[ωB97M-V/SMD//B3LYP-D4] first transition state in the aqueous cleavage of the Si-C bond of Si(OH)2F-CH3 (a cluster model of a low-k organosilicate) by water (helped by NH3), 3 further explicit waters, etchant at 1 mol/L, associative path; at this point: Si-O forms and H transfer: Si–C(leaving group) Wiberg bond index = 0.76, IAO partial charge of the central Si = 1.82 e, IAO-derived partial atomic charge on the C being displaced = -0.93 e, Si-O Wiberg bond order (forming bond) = 0.37
[LAK on r²SCAN geometries] amorphous In-Ga-Zn-O (In:Ga:Zn = 3:1:1), In atom (bonded to 6 O at 2.14 to 2.26 Å), quenched, defect-free, sample ID 6 (remark: such values missed their lab check, which had only other elements; a learned potential made the glass; the sign means little, as η is near 1): ¹¹⁵In NMR quadrupolar coupling parameter C_Q = -182 MHz
[RPBE//r²SCAN+rVV10] LaF3(0001) slab, reaction La* + F* + CF3COOH(g) → La(CF3COO)* + HF(g) at a top La atom (originally bonded to 9 F), surface area of 1.33 nm² per cell (remark: not checked against measurements): reaction energy of ligand uptake = 0.48 eV
[HISS] F_N near the interface of the Si3N4-capped polar faces of GaN, 6.1 Å into the GaN from its (0001) gallium-face interface with Si3N4 (interface 1) (remark: one site in one model; the same calculation in HSE06 missed its lab check): (+2/0) charge transition level above the VBM of GaN = 3.06 eV
[transition-state theory with Eckart tunneling on ωB97M-V//ωB97X-D3(BJ)] gas-phase reaction Ru(cyclo[CHCHCHCHN])(EtCp) + SiF(OSiH3)3 → Ru(cyclo[CHCHCHCHN])F + Si(OSiH3)3(cyclo[C(CH2CH3)CHCHCHCH]), second reactant: a molecular model of a fluoride; surface modeled: silica (remark: not checked against measurements; in ωB97M-V at 300 °C it's limited by the products' separation, so only an upper bound): log10 of the reaction efficiency k/k_coll at 100 °C in the high-pressure limit = -53.9, log10 of the reaction efficiency k/k_coll at 200 °C in the high-pressure limit = -42.3, log10 of the reaction efficiency k/k_coll at 300 °C in the high-pressure limit = -34.9, log10 of the reaction efficiency k/k_coll at 400 °C in the high-pressure limit = -30.0
[r²SCAN+rVV10//rev-vdW-DF2] the reaction SiH3OC(CH3)(CHC(CH3)(O))* → acac* + SiH3* on Pt(111), acac: acetylacetonate (remark: the same calculation in rev-vdW-DF2 missed its lab check; the path may rise further; it probably has a faster way to split; only an estimate, as no saddle converged; further bonds break past the saddle): apparent activation barrier, referenced to the gas-phase reactant = -1.58 eV
[PBEsol] wurtzite-structure ZnO with 25% of its cation sites occupied by Cd, (0001) film with ε_xx = ε_yy = +1% in the film plane, one Zn36Cd12O48 SQS supercell, all dipoles reversed together via the layered hexagonal structure (remark: not checked against measurements): energy barrier to polarisation reversal, ΔE_b = 183.2 meV per formula unit, reaction energy of polarization switching, E_final − E_initial, without dopant rearrangement = 0.6 meV per formula unit, half the switched polarization along c = 75.3 μC cm⁻²
[LDA] Ruddlesden-Popper Sr5Ti4O13 with 1 Sr replaced by Pb per 2 formula units, at zero stress, P1 phase, undistorted RP axes with a ≤ b (remark: not checked against measurements): a = 3.848 angstrom, length of lattice vector b = 3.856 angstrom, unit-cell edge length c = 35.589 angstrom, V/f.u. = 263.99 Å³, mean angle subtended at a shared anion by adjacent octahedral cations = 172.9 °, max(abs(α − 90°), abs(β − 90°), abs(γ − 90°)) = 0.4 °
[r²SCAN-D4//ωB97X-D3(BJ)] the gas-phase abstraction Ga(C2H5)3 + NH2 → Ga(CH3CH)(C2H5)2 + NH3 (remark: the same calculation in ωB97M-V missed its lab check on activation energies): 298 K activation enthalpy for the doublet channel measured from the separated-reactant asymptote = -37.7 kJ mol⁻¹
[ωB97M-V/SMD//B3LYP-D4 with no outer waters] [Bi(CH3N5)2(OH)2(H2O)]+ in water, roughly square pyramidal, singlet, ligand bound by 2 ring N, protonated at ring N ×2; ligand, in any protonation state: 5-aminotetrazolate: Bi–ligand Wiberg bond order (ring N donor) = 0.30, lowest Bi–OH WBI = 0.62, largest Bi–O(hydroxo) Wiberg bond index = 0.66, Bi–O(H2O) WBI = 0.12
[ωB97M-V/SMD//B3LYP-D4] breaking of the silicon-silicon bond in Si(SiH3)2F-SiH3 (a molecular model of silicon) by the NH2O⁻ ion in water, associative pathway, 3 additional explicit waters, etchant concentration 1 mol/L (remark: this method missed its lab check; rough, as its top isn't a saddle): Gibbs energy of activation at 25 °C taken as the largest increase from the reactants or any preceding minimum on or off the reaction path = 72.1 kJ mol⁻¹, lg(k/s⁻¹) per bond from Eyring theory at 25 °C and c(etchant) = 1 mol/L = 0.2, log_10 of the per-bond second-order Eyring rate constant (M⁻¹ s⁻¹) at 25 °C in the dilute limit = 8.0
[rev-vdW-DF2] OH-terminated monoclinic ZrO2(001) (7.5 bridging OH nm⁻²), band of the O-H stretch of OH bonded to two Zr (4 modes per cell) at the reacting site before the step O-H* + HfCl4 → O-HfCl3* + HCl, in-plane cell area of 1.1 nm² (remark: not checked against measurements): out-of-plane IR intensity per cell = 39 km/mol
[r²SCAN+rVV10 on rev-vdW-DF2 geometries] bare rutile TiO2(110), ordered monolayer of the phosphonic acid C11H25O3P (R-PO(OH)2 → RPO3H* + H*, R = undecyl, H* on a surface anion), 3.49 × 10¹⁴ molecules/cm², 2 per cell (remark: this kind of calculation missed its lab check; sensitive to the slab's thickness; such changes were mostly too negative; protons moved, so the layer isn't quite the equation's product): coating-induced work function change Δφ from the vacuum level shift under flat-band conditions = -1.43 eV
[LAK on r²SCAN geometries] a-In-Ga-O (cation ratio In:Ga = 2:1), O atom (bonded to 3 In; 2.97 Å from the defect) at an O vacancy holding one H (charge -1; as H on metal; the missing O was bonded to 2 In and 1 Ga; nearest metals Ga at 1.5 Å, In at 2.0 Å, In at 2.6 Å, In at 3.2 Å and Ga at 3.2 Å) (remark: such values missed their lab check; a learned potential made the glass; it may ionize in a larger cell; metals trap two of the electrons, and in HSE06 such forms are almost never as stable as charge +1): electric quadrupole coupling constant C_Q of the O-17 nucleus = 4.31 MHz
[HSE06 on r²SCAN geometries] a-In-Zn-O (cation ratio In:Zn = 1:2), Zn atom (bonded to 4 O; 3.83 Å from the defect) at interstitial H (charge -1; as a hydroxyl; nearest metals Zn at 2.4 Å, Zn at 2.5 Å, Zn at 2.5 Å, Zn at 2.5 Å and In at 3.1 Å) (remark: such values missed their lab check; a learned potential made the glass; it may ionize in a larger cell; metals trap two of the electrons, and in HSE06 such forms are almost never as stable as charge +1; includes a lasting rearrangement of the glass; the sign means little, as η is near 1): zinc-67 quadrupolar coupling C_Q = 42.3 MHz
[ωB97X-D3(BJ)] gas-phase ligand exchange Nb((CH3)3CN)(N(CH3)2)3 + BCl3 → Nb((CH3)3CN)(N(CH3)2)2Cl + BCl2N(CH3)2: ΔS_rxn at 298 K and 1 bar = 13.5 J/(mol K), ZPE contribution to the enthalpy of reaction = 7.5 kJ mol⁻¹
[LAK on r²SCAN geometries] a-In-Zn-O (cation ratio In:Zn = 1:5), O atom (bonded to 2 In and 3 Zn; 2.96 Å from the defect) at an O vacancy (charge 0; the missing O was bonded to 4 Zn; nearest metals Zn at 1.7 Å, Zn at 1.7 Å, Zn at 1.8 Å, Zn at 2.4 Å and Zn at 3.2 Å) (remark: such values missed their lab check; a learned potential made the glass): electric quadrupole coupling constant C_Q of the O-17 nucleus = 1.60 MHz
[r²SCAN] amorphous In-Ga-Zn-O (In:Ga:Zn = 1:3:6), Zn atom (bonded to 5 O; to 4 O without the defect; 2.87 Å from the defect) at interstitial H (charge -1; as a hydroxyl; nearest metals Ga at 2.5 Å, Zn at 2.7 Å, Ga at 2.8 Å, Zn at 2.9 Å and In at 2.9 Å) (remark: such values missed their lab check; a learned potential made the glass; metals trap two of the electrons, and in HSE06 such forms are almost never as stable as charge +1; includes a lasting rearrangement of the glass): zinc-67 quadrupolar coupling C_Q = 21.4 MHz, η (EFG) = 0.27
[G0W0@ωB97X-D3(BJ)//ωB97X-D3(BJ)] gaseous TeBr4, name: tellurium tetrabromide (remark: not checked against measurements): binding energy of occupied level 8, counted from the highest, with levels of like energy grouped = 14.6 eV, binding energy of occupied level 9, counted from the highest, with levels of like energy grouped = 20.5 eV, binding energy of occupied level 10, counted from the highest, with levels of like energy grouped = 23.6 eV, binding energy of occupied level 11, counted from the highest, with levels of like energy grouped = 25.1 eV, binding energy of occupied level 12, counted from the highest, with levels of like energy grouped = 26.3 eV
[HSE06 on r²SCAN geometries] amorphous In-Zn oxide (In:Zn = 5:1), O atom (neighbours Zn at 1.89 Å (which has 4 O), In at 2.06 Å (5 O), In at 2.16 Å (4 O), In at 2.45 Å (6 O); 2.31 Å from the defect) at an O vacancy holding one H (charge +1; as H on metal; the missing O was bonded to 3 In; nearest metals In at 2.1 Å, In at 2.3 Å, In at 2.4 Å, Zn at 3.1 Å and In at 3.8 Å) (remark: such values missed their lab check; a learned potential made the glass): electric quadrupole coupling constant C_Q of the O-17 nucleus = -1.65 MHz, η (EFG) = 0.62
[optB88-vdW//rev-vdW-DF2] reaction Cu(dmap)2* → Cu(dmap)* + dmap* on Al/Cu-terminated θ-CuAl2(101), dmap: 1-dimethylamino-2-propoxide (remark: the same calculation in rev-vdW-DF2 missed its lab check; it probably has a faster way to split): apparent activation barrier, referenced to the gas-phase reactant = -4.15 eV
[ωB97M-V/SMD//B3LYP-D4] intermediate in the aqueous cleavage of the Si-O bond of Si(CH3)(OH)2-OSi(OH)3 (a cluster model of a low-k organosilicate) by OH⁻ with N(CH3)4⁺, 3 further explicit waters, etchant at 1 mol/L, its parts already together, associative path; at this point: adduct: Si–O(leaving group) Wiberg bond index = 0.65, IAO partial charge of the central Si = 1.77 e, IAO-derived partial atomic charge on the O being displaced = -1.02 e
[r²SCAN] MoC in P-6m2, No. 187, solute V atoms, chemical-potential range limited by precipitation of the pure elements or by vacancies forming spontaneously, without other compounds as competing phases (remark: not checked against measurements): equilibrium activation energy for diffusion by the interstitial mechanism, relative to its most stable site (Mo-rich limit) = 8.18 eV, equilibrium activation energy for diffusion by the interstitial mechanism, relative to its most stable site (C-rich limit) = 8.61 eV
[rev-vdW-DF2] RhCp(CO) adsorbed on Rh(100) (remark: this method missed its lab check; a ligand is bound by another atom than usual; an adsorbate's ring lies on the surface, and has nearly left its metal): formation energy referenced to solid Rh and gas-phase CH4, H2O and H2 = 5.02 eV
[HSE06] Si, selenium–oxygen defect pair (Se_Si–O_i), charge +1, spin 1/2, about Cs symmetry, nucleus: Si with 4 Si at 2.35 to 2.37 Å, 5.82 Å from the atom with the most spin, mean of 2 alike (remark: probably depends on the cell's size; the isotropic part lacks core polarization): smallest-magnitude principal value of the ²⁹Si hyperfine tensor = -17.5 MHz, median-magnitude eigenvalue of A(²⁹Si) = -17.6 MHz, ²⁹Si A-tensor eigenvalue of greatest magnitude = -19.2 MHz
[binary-encounter-Bethe (BEB) theory on G0W0 levels//ωB97X-D3(BJ)] gaseous Hf(OMe)2, name: dimethoxohafnium (remark: not checked against measurements): total electron ionization (EI) cross-section maximum = 15.5 Å², electron energy E_max at peak ionization cross section = 70 eV
[r²SCAN+rVV10 on rescaled rev-vdW-DF2 geometries] Sn in place of one Si atom 3.3 Å below the Ni/Si-terminated NiSi(010) surface, axes b < a < c (remark: the same calculation in rev-vdW-DF2 missed its lab check on pure metals): Sn-for-Si substitution energy vs. α-Sn(s) and Si(s) = 1.29 eV, energy change on moving the impurity to this site from an equivalent site 5.0 Å below the surface = -0.12 eV
[HSE06] β-Si3N4 in P63/m, Ag on Si's site, charge -2, spin 1/2, about Cs symmetry, nucleus: Si with 4 N at 1.67 to 1.74 Å, 3.06 Å from the atom with the most spin (remark: the isotropic part lacks core polarization): ²⁹Si Fermi contact term = 6.41 MHz, A_dip(²⁹Si) (A∥ = A_iso + 2A_dip) = -1.98 MHz
[optB88-vdW//rev-vdW-DF2] cleavage of iodine from surface-bound SiIOH, with SiOH and I both staying adsorbed, on Mo5Si3(110) terminated by silicon (remark: not checked against measurements): reaction energy E_rxn, non-interacting separate adsorbates = -0.60 eV
[RPA@PBEsol//r²SCAN+rVV10] 4H-SiC(000-1) with one H on each top C atom, after adsorbing 2.0 HF per nm², reaction HF(g) → HF(surface, split or whole), surface area of 0.98 nm² per cell (remark: r2SCAN+rVV10 missed its lab check on metals; a rebuilt layer, which a real surface needn't reach; on the hexagonally stacked one of this polytype's two terraces): mean energy of reaction for building up this coverage from zero = -0.70 eV
[ωB97M-V/SMD//B3LYP-D4] first transition structure for solution-phase (water) oxidation of the Al–N linkage of AlCl2(H2O)–NH2, a cluster model of AlN, by Br2, 3 further explicit waters, etchant at 1 mol/L, multistep oxidation; at this point: N-Br forms: Al–N(leaving group) Wiberg bond index = 0.56, IAO partial charge of the central Al = 1.19 e, IAO-derived partial atomic charge on the N being displaced = -1.04 e
[PBEsol on HSE06 geometries] monoclinic HfO2 in P21/c, No. 14, indium–hydrogen defect pair (In_Hf–H_i), charge +1, spin 1/2, about C1 symmetry, nucleus: In with 6 O at 2.07 to 2.33 Å, part of the defect, 2.51 Å from the atom with the most spin: ¹¹⁵In nuclear quadrupole coupling constant = 135 MHz, integrated spin magnetization in the atom's Voronoi volume = 0.003 electrons